Ga$_7$AlAs$_8$ [F$\bar{4}$3m, cubic], Ta$_{Al}$ defect, chemically ordered alloy; r2SCAN; minimum Ta–As interatomic distance in charge state +1: 2.51 Å; off-center distance of the Ta dopant, charge state +1: 0.04 Å; minimum Ta–As interatomic distance in charge state 0: 2.52 Å; off-center distance of the Ta dopant, charge state 0: 0.02 Å